Computed values

r2SCAN predicts that Ge on Ti's site in amorphous Ru50Ti50 (mean over sites) (remark: not checked against measurements; a learned potential made the glass; only 1 site gave a value) has a site-substitution energy against elemental bulk Ge and Ti of 0.11 eV.
rev-vdW-DF2 gives a single sulfur atom in place of Si in the top plane of the Si/Ti-terminated C54 TiSi2 (131) surface (a < b < c setting) (remark: this method missed its lab check on pure metals) a substitutional formation energy E_f (μ_S from gaseous H2S minus H2, μ_Si from bulk solid Si) of -1.62 eV and an energy change on moving the impurity to this site from an equivalent site 4.6 Å below the surface of -1.20 eV.
BEEF-vdW on rescaled rev-vdW-DF2 geometries gives Zr in place of one Ru atom 0.8 Å below the stepped Ru(10-15) surface (remark: the same calculation in rev-vdW-DF2 missed its lab check on pure metals) a Zr-for-Ru substitution energy vs. solid zirconium and ruthenium of -1.66 eV and an energy change on moving the impurity to this site from an equivalent site 3.9 Å below the surface of -0.98 eV.
RPBE on rescaled rev-vdW-DF2 geometries predicts that Pd substituting for one Si atom 2.7 Å below the Si-terminated (10-11) surface of MoSi2 in its hexagonal form (remark: the same calculation in rev-vdW-DF2 missed its lab check on pure metals) has a Pd-for-Si substitution energy vs. solid palladium and silicon of 1.05 eV and an energy change on moving the impurity to this site from an equivalent site 4.5 Å below the surface of -0.34 eV.
r²SCAN+rVV10 on rescaled rev-vdW-DF2 geometries gives one Sc-for-Al substitution 2.8 Å deep in RuAl(100) with Al termination (remark: the same calculation in rev-vdW-DF2 missed its lab check on pure metals) a Sc-for-Al substitution energy vs. solid scandium and aluminum of 0.38 eV and an energy change on moving the impurity to this site from an equivalent site 5.8 Å below the surface of 0.03 eV.
rev-vdW-DF2 predicts that one Rh-for-Si substitution 5.6 Å deep in ZrSi2(021) with Si termination (axes c < a < b) (remark: this method missed its lab check on pure metals) has a Rh-for-Si substitution energy vs. solid rhodium and silicon of 1.03 eV.
r²SCAN+rVV10 on rescaled rev-vdW-DF2 geometries gives substitutional Hf at the Ti site 3.1 Å below the Si/Ti-terminated TiSi(210) surface (setting with a > c > b) (remark: the same calculation in rev-vdW-DF2 missed its lab check on pure metals) a Hf-for-Ti substitution energy vs. solid hafnium and titanium of -0.01 eV and an energy change on moving the impurity to this site from an equivalent site 5.1 Å below the surface of -0.09 eV.
RPBE on rescaled rev-vdW-DF2 geometries gives substitutional Ag replacing one Ti atom at a depth of 0.2 Å beneath the TiN(100) surface (Ag shifts off the site during geometry optimization) (remark: the same calculation in rev-vdW-DF2 missed its lab check on pure metals) an Ag-for-Ti substitution energy vs. solid silver and titanium of 4.32 eV and an energy change on moving the impurity to this site from an equivalent site 4.2 Å below the surface of -2.21 eV.
r²SCAN+rVV10 on rescaled rev-vdW-DF2 geometries gives the Ir_Si defect in the first atomic layer of Si-terminated t-WSi2(112) (Ir shifts off the site during geometry optimization) (remark: the same calculation in rev-vdW-DF2 missed its lab check on pure metals; metastable, as the impurity lies over 1 eV lower away from the site) an Ir-for-Si substitution energy vs. solid iridium and silicon of 1.01 eV and an energy change on moving the impurity to this site from an equivalent site 4.4 Å below the surface of -1.54 eV.
RPBE on rescaled rev-vdW-DF2 geometries gives the N-terminated (10-11) surface of epsilon-phase TaN containing one S-on-Ta point defect at a depth of 0.9 Å (S shifts off the site during geometry optimization) (remark: the same calculation in rev-vdW-DF2 missed its lab check on pure metals; metastable, as the impurity lies over 1 eV lower away from the site) a substitutional formation energy E_f (μ_S from gaseous H2S minus H2, μ_Ta from bulk solid Ta) of 2.33 eV and an energy change on moving the impurity to this site from an equivalent site 3.3 Å below the surface of -3.06 eV.
RPBE on r²SCAN geometries predicts that B substituting for Ta in amorphous Ta40W35Si25 (mean value over the sites sampled) (remark: not checked against measurements; a learned potential made the glass; only 2 sites gave a value) has a site-substitution energy against elemental bulk B and Ta of 1.74 eV.
r²SCAN+rVV10 on rescaled rev-vdW-DF2 geometries predicts that a single Ir dopant replacing a host atom 2.2 Å under the Ti(0001) surface (remark: the same calculation in rev-vdW-DF2 missed its lab check on pure metals; magnetic, but relaxed without spin) has an Ir-for-Ti substitution energy vs. solid iridium and titanium of -1.52 eV and an energy change on moving the impurity to this site from an equivalent site 4.5 Å below the surface of 0.03 eV.